1. tetragonal GeO$_2$, Al$_\text{Ge}$-N$_\text{O}$, charge +4, C1 symmetry, atom: the defect's N, with 2 O as neighbours: r2SCAN (remark: the defect has a further local mode, which wasn't calculated; further local modes may be missing) single-atom spring constant k$_{max}$ along the stiffest direction with all other atoms clamped 48.6 eV/Å², second-largest eigenvalue of the single-atom Hessian (all other atoms frozen) 46.5 eV/Å², on-site IFC (softest axis, other atoms fixed) 9.63 eV/Å²
2. o-HfO$_2$ in Pca2$_1$, Mg$_\text{Hf}$-N$_\text{O}$, charge +3, at a 3-fold site of O, C1 symmetry, atom: the defect's N, with 2 O, 1 Hf and 1 Mg as neighbours: r2SCAN single-atom spring constant k$_{max}$ along the stiffest direction with all other atoms clamped 55.3 eV/Å², second-largest eigenvalue of the single-atom Hessian (all other atoms frozen) 50.8 eV/Å², on-site IFC (softest axis, other atoms fixed) 9.87 eV/Å²
3. C in Fd-3m, interstitial N, charge 0, C2v symmetry, atom: the defect's N, with 3 C as neighbours: r2SCAN single-atom spring constant k$_{max}$ along the stiffest direction with all other atoms clamped 106.9 eV/Å², second-largest eigenvalue of the single-atom Hessian (all other atoms frozen) 69.9 eV/Å², on-site IFC (softest axis, other atoms fixed) 11.3 eV/Å²
4. monoclinic Ga$_2$O$_3$, Be$_\text{Ga}$-Ca$_\text{Ga}$, charge -1, at a 4-fold site of Ga and a 6-fold site of Ga, C1 symmetry, atom: the defect's Be, with 4 O as neighbours: r2SCAN single-atom spring constant k$_{max}$ along the stiffest direction with all other atoms clamped 14.4 eV/Å², second-largest eigenvalue of the single-atom Hessian (all other atoms frozen) 12.9 eV/Å², on-site IFC (softest axis, other atoms fixed) 8.85 eV/Å²
5. 2H-WS2 in P63/mmc, N on S's site next to Nb on W's site, 2H polytype, at the measured lattice, charge 0, Cs symmetry, atom: the defect's N, with 2 W and 1 Nb as neighbours: r2SCAN single-atom spring constant k$_{max}$ along the stiffest direction with all other atoms clamped 19.4 eV/Å², second-largest eigenvalue of the single-atom Hessian (all other atoms frozen) 17.3 eV/Å², on-site IFC (softest axis, other atoms fixed) 16.7 eV/Å²
6. 4H-SiC in P63mc, vanadium (V, which isn't a vacancy) on Si's site next to interstitial H, 4H polytype, charge -1, nearly C3v symmetry, atom: the defect's H, with 1 V and 3 Si as neighbours: r2SCAN single-atom spring constant k$_{max}$ along the stiffest direction with all other atoms clamped 11.5 eV/Å², second-largest eigenvalue of the single-atom Hessian (all other atoms frozen) 5.47 eV/Å², on-site IFC (softest axis, other atoms fixed) 5.16 eV/Å², harmonic zero-point energy difference (H minus D) 75 meV
7. cubic BN in F$\bar{4}$3m, Be$_\text{B}$-H$_\text{i}$, charge 0, Cs symmetry, atom: the defect's Be, with 1 H and 3 N as neighbours: r2SCAN single-atom spring constant k$_{max}$ along the stiffest direction with all other atoms clamped 33.7 eV/Å², second-largest eigenvalue of the single-atom Hessian (all other atoms frozen) 29.0 eV/Å², on-site IFC (softest axis, other atoms fixed) 9.92 eV/Å²
8. CuAu-I ordered InGaAs$_2$ in P$\bar{4}$m2, Si$_\text{Ga}$-V$_\text{In}$, In and Ga in alternate (001) planes (the real alloy is mostly random), charge 0, C1 symmetry, atom: the defect's Si, with 4 As as neighbours: r2SCAN (remark: a nearby empty level may soften the modes too much) single-atom spring constant k$_{max}$ along the stiffest direction with all other atoms clamped 10.9 eV/Å², second-largest eigenvalue of the single-atom Hessian (all other atoms frozen) 10.1 eV/Å², on-site IFC (softest axis, other atoms fixed) 9.63 eV/Å²
9. ZnSe, Al$_\text{Zn}$-V$_\text{Zn}$, charge -1, Cs symmetry, atom: the defect's Al, with 4 Se as neighbours: r2SCAN single-atom spring constant k$_{max}$ along the stiffest direction with all other atoms clamped 12.1 eV/Å², second-largest eigenvalue of the single-atom Hessian (all other atoms frozen) 9.39 eV/Å², on-site IFC (softest axis, other atoms fixed) 9.35 eV/Å²
10. zinc-blende AlAs in F-43m, Si on Al's site next to Si on Al's site, charge 0, Cs symmetry, atom: the defect's Si with the shorter distance to its nearest As, with 4 As as neighbours: r2SCAN (remark: the defect has a further local mode, which wasn't calculated) single-atom spring constant k$_{max}$ along the stiffest direction with all other atoms clamped 13.5 eV/Å², second-largest eigenvalue of the single-atom Hessian (all other atoms frozen) 11.3 eV/Å², on-site IFC (softest axis, other atoms fixed) 11.2 eV/Å²
11. AlN, B$_\text{Al}$-N$_\text{i}$, charge -1, Cs symmetry, atom: the defect's B, with 4 N as neighbours: r2SCAN single-atom spring constant k$_{max}$ along the stiffest direction with all other atoms clamped 34.0 eV/Å², second-largest eigenvalue of the single-atom Hessian (all other atoms frozen) 16.6 eV/Å², on-site IFC (softest axis, other atoms fixed) 12.1 eV/Å²
12. GaP, N$_\text{P}$-Si$_\text{Ga}$, charge -1, Cs symmetry, atom: the defect's N, with 1 Si and 2 Ga as neighbours: r2SCAN single-atom spring constant k$_{max}$ along the stiffest direction with all other atoms clamped 27.2 eV/Å², second-largest eigenvalue of the single-atom Hessian (all other atoms frozen) 15.9 eV/Å², on-site IFC (softest axis, other atoms fixed) 2.69 eV/Å²
13. GaSb, O$_\text{Sb}$ defect, charge +1, C3v symmetry, atom: the defect's O, with 3 Ga as neighbours: r2SCAN single-atom spring constant k$_{max}$ along the stiffest direction with all other atoms clamped 7.56 eV/Å², second-largest eigenvalue of the single-atom Hessian (all other atoms frozen) 7.51 eV/Å², on-site IFC (softest axis, other atoms fixed) 3.33 eV/Å²
14. 2H-WSe$_2$ in P6$_3$/mmc, P$_\text{Se}$-Re$_\text{W}$, 2H polytype, at the measured lattice, charge 0, Cs symmetry, atom: the defect's P, with 1 Re and 2 W as neighbours: r2SCAN single-atom spring constant k$_{max}$ along the stiffest direction with all other atoms clamped 15.5 eV/Å², second-largest eigenvalue of the single-atom Hessian (all other atoms frozen) 12.1 eV/Å², on-site IFC (softest axis, other atoms fixed) 11.7 eV/Å²
15. monoclinic ZrO$_2$, Ge$_\text{Zr}$-N$_\text{O}$, charge +1, at a 3-fold site of O, C1 symmetry, atom: the defect's N, with 1 O, 1 Ge and 2 Zr as neighbours: r2SCAN single-atom spring constant k$_{max}$ along the stiffest direction with all other atoms clamped 26.8 eV/Å², second-largest eigenvalue of the single-atom Hessian (all other atoms frozen) 17.0 eV/Å², on-site IFC (softest axis, other atoms fixed) 8.63 eV/Å²
16. HfZrO$_4$ in Pc, W$_\text{Hf}$-H$_\text{i}$, polar orthorhombic phase, Hf and Zr in alternate (001) planes, charge -2, C1 symmetry, atom: the defect's H, with 1 W, 2 O, 1 Zr and 1 Hf as neighbours: r2SCAN single-atom spring constant k$_{max}$ along the stiffest direction with all other atoms clamped 14.4 eV/Å², second-largest eigenvalue of the single-atom Hessian (all other atoms frozen) 6.40 eV/Å², on-site IFC (softest axis, other atoms fixed) 2.12 eV/Å², harmonic zero-point energy difference (H minus D) 73 meV